First-principles data

## ordered Hf0.5Zr0.5O2 [I41/a]
BLYP results
energy of mixing from ZrO2 and HfO2 in the P42/nmc structure: 0.466 meV/atom